## CH<sub>3</sub>C(O)NCH<sub>2</sub>* → CH<sub>3</sub>C(O)NCH* + H* on Ni(111)
rev-vdW-DF2 results
C–H distance in the transition state, breaking bond: 1.64 Å
modulus of the imaginary harmonic frequency of the transition structure on a rigid slab: 861 cm⁻¹
net Bader charge of the adsorbate at the transition state: -0.67 e
zero-point energy correction to the forward activation energy: -0.16 eV

## elementary step Ru(CH<sub>2</sub>CHCH<sub>2</sub>)<sub>2</sub>* + O* → Ru(CH<sub>2</sub>CHCH<sub>2</sub>)(CH<sub>2</sub>CCH<sub>2</sub>)* + OH* on Ru(0001)
rev-vdW-DF2 results
remark: the barrier may be far too high, as the path may not begin at the reactant's lowest pose
C–H distance in the transition state, breaking bond: 1.40 Å
r(H···O) of the newly forming bond in the transition structure: 1.24 Å
modulus of the imaginary harmonic frequency of the transition structure on a rigid slab: 1489 cm⁻¹
net Bader charge of the adsorbate at the transition state: -1.03 e
zero-point energy correction to the forward activation energy: -0.15 eV

## reaction Mo(C6H6)2* + O* → Mo(cyclo[CCHCHCHCHCH])(C6H6)* + OH* on Mo(110) precovered with 4.6 O per nm², 1.75 nm² cell
rev-vdW-DF2 results
C–H distance in the transition state, breaking bond: 1.52 Å
r(H···O) of the newly forming bond in the transition structure: 1.19 Å
modulus of the imaginary harmonic frequency of the transition structure on a rigid slab: 1241 cm⁻¹
net Bader charge of the adsorbate at the transition state: -1.45 e
zero-point energy correction to the forward activation energy: -0.12 eV

## the reaction cyclo[CCCHCHCHCH]* → cyclo[CCCCHCHCH]* + H* on Rh(211)
rev-vdW-DF2 results
C–H distance in the transition state, breaking bond: 1.70 Å
modulus of the imaginary harmonic frequency of the transition structure on a rigid slab: 799 cm⁻¹
net Bader charge of the adsorbate at the transition state: -0.58 e
zero-point energy correction to the forward activation energy: -0.19 eV

## elementary step CH<sub>2</sub>CHCH<sub>2</sub>* + O* → CH<sub>2</sub>CCH<sub>2</sub>* + OH* on Ir(111)
rev-vdW-DF2 results
C–H distance in the transition state, breaking bond: 1.42 Å
r(H···O) of the newly forming bond in the transition structure: 1.39 Å
modulus of the imaginary harmonic frequency of the transition structure on a rigid slab: 1616 cm⁻¹
net Bader charge of the adsorbate at the transition state: -0.78 e
zero-point energy correction to the forward activation energy: -0.16 eV

## splitting of adsorbed CH<sub>3</sub>NH<sub>2</sub> into adsorbed CH<sub>2</sub>NH<sub>2</sub> and one hydrogen adatom on the silicon-terminated (10-11) plane of hexagonal MoSi<sub>2</sub>
rev-vdW-DF2 results
C–H distance in the transition state, breaking bond: 1.43 Å
modulus of the imaginary harmonic frequency of the transition structure on a rigid slab: 955 cm⁻¹
net Bader charge of the adsorbate at the transition state: -0.38 e
zero-point energy correction to the forward activation energy: -0.17 eV

## the reaction CH3CHCH2* → CH2CHCH2* + H* on Si-terminated CoSi2(111)
rev-vdW-DF2 results
C–H distance in the transition state, breaking bond: 1.45 Å
modulus of the imaginary harmonic frequency of the transition structure on a rigid slab: 1012 cm⁻¹
net Bader charge of the adsorbate at the transition state: -0.42 e
zero-point energy correction to the forward activation energy: -0.16 eV

## Langmuir–Hinshelwood step cyclo[CH(O)CH<sub>2</sub>CHCHCHCHCH<sub>2</sub>CH](a) + O(a) → cyclo[C(O)CH<sub>2</sub>CHCHCHCHCH<sub>2</sub>CH](a) + OH(a) over Cu(111)
rev-vdW-DF2 results
C–H distance in the transition state, breaking bond: 1.32 Å
r(H···O) of the newly forming bond in the transition structure: 1.29 Å
modulus of the imaginary harmonic frequency of the transition structure on a rigid slab: 1493 cm⁻¹
net Bader charge of the adsorbate at the transition state: -1.35 e
zero-point energy correction to the forward activation energy: -0.16 eV

## reaction Co(acac)* + O* → Co(CH3C(O)CHC(CH2)O)* + OH* on Co(0001), acac: acetylacetonate
rev-vdW-DF2 results
remark: the barrier may be too low, as DFT didn't follow the whole path
C–H distance in the transition state, breaking bond: 1.55 Å
r(H···O) of the newly forming bond in the transition structure: 1.11 Å
modulus of the imaginary harmonic frequency of the transition structure on a rigid slab: 623 cm⁻¹
net Bader charge of the adsorbate at the transition state: -1.39 e
zero-point energy correction to the forward activation energy: -0.11 eV